Simulation summary

When MoO2Cl2 adsorbed on a full inhibitor layer of octylphosphonic acid (bound by OctPO3H2 → PC8H18O3* + ½ H2; 5.0 per nm²), less one molecule per cell, on clean (100)-oriented TiN surface (1.78 nm² slab cell, gas phase at 10 Pa) is calculated with transition-state theory on rev-vdW-DF2//r2SCAN+rVV10 (remark: not checked against measurements; its electronic state is in doubt; with estimated vibrations), the log10 of the fractional coverage of physisorbed or chemisorbed intact molecules in equilibrium with the gas at 400 °C, not counting reactions is -8.0. When (cyclopentadienyl)tris(dimethylamido)hafnium adsorbed on a full inhibitor layer of octylphosphonic acid (bound by OctPO3H2 + OH* → PC8H18O3* + H2O; 4.1 per nm²) on a-SiO2 with a surface OH coverage of 4.1 per nm² (1.45 nm² slab cell, gas phase at 10 Pa) is calculated with transition-state theory on ωB97M-V//r2SCAN+rVV10 (remark: not checked against measurements; one patch of a glass that a learned potential made; the slab has a lower form; with estimated vibrations), the log10 of the fractional coverage of physisorbed or chemisorbed intact molecules in equilibrium with the gas at 250 °C, not counting reactions is -8.6. We ran transition-state theory on rev-vdW-DF2//r2SCAN+rVV10 on HfCl4 adsorbed on a full inhibitor layer of (dimethylamino)trimethylsilane (bound by SiMe3(NMe2) → SiC3H9* + C2H6N*; 1.2 per nm²) on (110) face of tungsten with a half monolayer of atomic oxygen adsorbed in threefold hollow positions (2×1 periodicity) (1.70 nm² slab cell, gas phase at 10 Pa) (remark: not checked against measurements; with estimated vibrations) and found that its log10 of the fractional coverage of physisorbed or chemisorbed intact molecules in equilibrium with the gas at 250 °C, not counting reactions is -0.8. We ran transition-state theory on r2SCAN+rVV10 on bis(ethylcyclopentadienyl)ruthenium adsorbed on clean Ru(10-10) (0.92 nm² slab cell, gas phase at 10 Pa) (remark: crowded by its periodic images; its electronic state is in doubt; r2SCAN+rVV10's magnetism here may be an artefact; the adsorbed molecule has a nearly broken bond) and found that its log10 of the fractional coverage of physisorbed or chemisorbed intact molecules in equilibrium with the gas at 250 °C, not counting reactions is 0.0. We ran transition-state theory on optB88-vdW//r2SCAN+rVV10 on tricarbonyl(1,3-cyclohexadiene)ruthenium adsorbed on OH-terminated disordered RuO2 layer on Ru(0001) at 3.8 OH/nm², modelling native ruthenium oxide (1.57 nm² slab cell, gas phase at 10 Pa) (remark: not checked against measurements; a lower, reacted state exists; its electronic state is in doubt; one patch of a glass that a learned potential made) and found that its log10 of the fractional coverage of physisorbed or chemisorbed intact molecules in equilibrium with the gas at 250 °C, not counting reactions is -4.5. When H2O adsorbed on a full inhibitor layer of butyl(dimethylamino)dimethylsilane (bound by SiMe2(nBu)(NMe2) + H* → SiC6H15* + C2H7N; 2.5 per nm²) on amorphous HfO2 with 6.7 OH per nm² (1.19 nm² cell, gas at 10 Pa) is calculated with transition-state theory on rev-vdW-DF2//r2SCAN+rVV10 (remark: r2SCAN+rVV10 missed its lab check on layers' densities and losses; one patch of a glass that a learned potential made), the log10 of the fractional coverage of physisorbed or chemisorbed intact molecules in equilibrium with the gas at 250 °C, not counting reactions is -3.9. When bis(cyclopentadienyl)ruthenium adsorbed on (0001)-oriented 4H-SiC whose topmost Si atoms each carry one OH (0.98 nm² slab cell, gas phase at 10 Pa) is calculated with transition-state theory on optB88-vdW//r2SCAN+rVV10 (remark: not checked against measurements; on the hexagonally stacked one of this polytype's two terraces), the log10 of the fractional coverage of physisorbed or chemisorbed intact molecules in equilibrium with the gas at 250 °C, not counting reactions is -6.9. We ran transition-state theory on rev-vdW-DF2//r2SCAN+rVV10 on MoO2Cl2 adsorbed on a full inhibitor layer of butanethiol (bound by BuSH → C4H9S* + ½ H2; 6.5 per nm²), less one molecule per cell, on clean (110)-oriented NiAl surface (0.92 nm² slab cell, gas phase at 10 Pa) (remark: not checked against measurements; it binds more strongly between the inhibitors; the adsorbed precursor is ionized, so this holds only at about one per cell; the reference layer relaxed to a lower form; with estimated vibrations) and found that its log10 of the fractional coverage of physisorbed or chemisorbed intact molecules in equilibrium with the gas at 400 °C, not counting reactions is -7.7. We ran transition-state theory on rev-vdW-DF2//r2SCAN+rVV10 on tricarbonyl(trimethylenemethane)ruthenium adsorbed on a full inhibitor layer of ethanol (bound by EtOH + OH* → C2H5O* + H2O; 4.5 per nm²), less one molecule per cell, on hydroxylated m-ZrO2(-111) slab carrying 4.5 bridging OH per nm² (1.33 nm² slab cell, gas phase at 10 Pa) (remark: not checked against measurements; with estimated vibrations) and found that its log10 of the fractional coverage of physisorbed or chemisorbed intact molecules in equilibrium with the gas at 250 °C, not counting reactions is -6.9. We ran transition-state theory on r2SCAN+rVV10 on dicarbonyl(methylcyclopentadienyl)(nitrosyl)molybdenum adsorbed on a-MoO3 surface (4.1 OH nm⁻²) representing the native oxide of molybdenum (1.46 nm² slab cell, gas phase at 10 Pa) (remark: not checked against measurements; one patch of a glass that a learned potential made) and found that its log10 of the fractional coverage of physisorbed or chemisorbed intact molecules in equilibrium with the gas at 250 °C, not counting reactions is -4.5. When bis(acetylacetonato)dicarbonylruthenium adsorbed on a-TiO2 with a surface OH coverage of 4.1 per nm² (1.46 nm² slab cell, gas phase at 10 Pa) is calculated with transition-state theory on ωB97M-V//r2SCAN+rVV10 (remark: not checked against measurements; a lower, reacted state exists; one patch of a glass that a learned potential made), the log10 of the fractional coverage of physisorbed or chemisorbed intact molecules in equilibrium with the gas at 250 °C, not counting reactions is -3.6. We ran transition-state theory on r2SCAN+rVV10 on MoCl5 adsorbed on a full inhibitor layer of (dimethylamino)trimethylsilane (bound by SiMe3(NMe2) → SiC5H14N* + ½ H2; 1.9 per nm²) on bare Cu(110) (1.08 nm² cell, gas at 10 Pa) (remark: not checked against measurements; the inhibitors move aside, over an unknown barrier; with estimated vibrations) and found that its log10 of the fractional coverage of physisorbed or chemisorbed intact molecules in equilibrium with the gas at 400 °C, not counting reactions is 0.0. We ran transition-state theory on optB88-vdW//r2SCAN+rVV10 on MoCl5 adsorbed on a full inhibitor layer of phenylphosphonic acid (bound by PhPO3H2 + OH* → PC6H6O3* + H2O; 3.6 per nm²), less one molecule per cell, on a-Al2O3 with a surface OH coverage of 7.2 per nm² (1.11 nm² slab cell, gas phase at 10 Pa) (remark: not checked against measurements; one patch of a glass that a learned potential made; the reference layer relaxed to a lower form; the slab has a lower form; with estimated vibrations) and found that its log10 of the fractional coverage of physisorbed or chemisorbed intact molecules in equilibrium with the gas at 400 °C, not counting reactions is -6.2. When MoCl5 adsorbed on bare β-Mo2N(001) (1.44 nm² slab cell, gas phase at 10 Pa) is calculated with transition-state theory on r2SCAN+rVV10 (remark: not checked against measurements; r2SCAN+rVV10's magnetism here may be an artefact; the slab has a lower form), the log10 of the fractional coverage of physisorbed or chemisorbed intact molecules in equilibrium with the gas at 250 °C, not counting reactions is 0.0. When bis(acetylacetonato)dicarbonylruthenium adsorbed on clean Co(0001) (1.47 nm² slab cell, gas phase at 10 Pa) is calculated with transition-state theory on r2SCAN+rVV10 (remark: crowded by its periodic images; the adsorbed molecule has a nearly broken bond), the log10 of the fractional coverage of physisorbed or chemisorbed intact molecules in equilibrium with the gas at 250 °C, not counting reactions is 0.0. We ran transition-state theory on r2SCAN+rVV10 on tricarbonyl(2,3-dimethylbutadiene)ruthenium adsorbed on amorphous Si2N2O with 1.7 NH2, 3.4 OH and 3.4 NH per nm² (1.18 nm² cell, gas at 10 Pa) (remark: not checked against measurements; one patch of a glass that a learned potential made; the slab has a lower form) and found that its log10 of the fractional coverage of physisorbed or chemisorbed intact molecules in equilibrium with the gas at 250 °C, not counting reactions is -7.5. When tetrakis(dimethylamido)hafnium adsorbed on a full inhibitor layer of aniline (bound by aniline + OH* → C6H6N* + H2O; 3.3 per nm²) on hydroxylated (0001) surface of hexagonal La2O3 with 10.0 OH groups per nm² (1.20 nm² slab cell, gas phase at 10 Pa) is calculated with transition-state theory on optB88-vdW//r2SCAN+rVV10 (remark: not checked against measurements; the slab has a lower form; the surface has many forms, and lower ones may exist; with estimated vibrations), the log10 of the fractional coverage of physisorbed or chemisorbed intact molecules in equilibrium with the gas at 250 °C, not counting reactions is -6.3. We ran transition-state theory on r2SCAN+rVV10 on bis(ethylcyclopentadienyl)ruthenium adsorbed on clean Ta(110) (1.23 nm² slab cell, gas phase at 10 Pa) (remark: the adsorbed molecule has a nearly broken bond) and found that its log10 of the fractional coverage of physisorbed or chemisorbed intact molecules in equilibrium with the gas at 250 °C, not counting reactions is 0.0. We ran transition-state theory on optB88-vdW//r2SCAN+rVV10 on bis(ethylcyclopentadienyl)ruthenium adsorbed on clean (100)-oriented TiC surface (1.21 nm² slab cell, gas phase at 10 Pa) (remark: not checked against measurements) and found that its log10 of the fractional coverage of physisorbed or chemisorbed intact molecules in equilibrium with the gas at 250 °C, not counting reactions is -4.4. We ran transition-state theory on r2SCAN+rVV10 on H2 adsorbed on Si(100)-(2×1), with one H on each dimer atom, carrying the product of Mo(PhEt)2 → Mo(PhEt)* + PhEt (with further changes of bonds) (1.18 nm² slab cell, gas phase at 10 Pa) (remark: not checked against measurements; the precursor's own reaction is doubtful) and found that its log10 of the fractional coverage of physisorbed or chemisorbed intact molecules in equilibrium with the gas at 250 °C, not counting reactions is -8.3. When HfCl4 adsorbed on a full inhibitor layer of bis(dimethylamino)dimethylsilane (bound by SiMe2(NMe2)2 → SiC4H12N* + C2H6N*; 1.3 per nm²) on clean c-TaN(100), distorted (1.54 nm² slab cell, gas phase at 10 Pa) is calculated with transition-state theory on r2SCAN+rVV10 (remark: not checked against measurements; its electronic state is in doubt; the ideal slab's distortion is peculiar to this cell; with estimated vibrations), the log10 of the fractional coverage of physisorbed or chemisorbed intact molecules in equilibrium with the gas at 250 °C, not counting reactions is 0.0. We ran transition-state theory on HSE06-D3(BJ)//r2SCAN+rVV10 on H2 adsorbed on amorphous WO3 with 4.1 OH per nm² (a model of tungsten's native oxide), carrying the product of O-H* + Ru(EtCp)(NC4H4) → O-Ru(EtCp)* + pyrrole (1.46 nm² cell, gas at 10 Pa) (remark: not checked against measurements; includes a rearrangement of the surface; one patch of a glass that a learned potential made; the reference surface relaxed to a lower form) and found that its log10 of the fractional coverage of physisorbed or chemisorbed intact molecules in equilibrium with the gas at 250 °C, not counting reactions is -5.1. When H2O adsorbed on a full inhibitor layer of acetylacetone (enol) (bound by Hacac → C5H7O2* + ½ H2; 2.4 per nm²) on clean Pt(111) (1.67 nm² slab cell, gas phase at 10 Pa) is calculated with transition-state theory on rev-vdW-DF2//r2SCAN+rVV10 (remark: r2SCAN+rVV10 missed its lab check on layers' densities and losses), the log10 of the fractional coverage of physisorbed or chemisorbed intact molecules in equilibrium with the gas at 250 °C, not counting reactions is -8.5. We ran transition-state theory on r2SCAN+rVV10 on MoF6 adsorbed on a full inhibitor layer of butanal (bound by butanal → C4H7O* + ½ H2; 5.9 per nm²) on clean Mo(110) (1.54 nm² slab cell, gas phase at 10 Pa) (remark: not checked against measurements; each molecule is taken to wait as the bound ion; the adsorbed precursor is ionized, so this holds only at about one per cell; with estimated vibrations) and found that its log10 of the fractional coverage of physisorbed or chemisorbed intact molecules in equilibrium with the gas at 400 °C, not counting reactions is -0.1.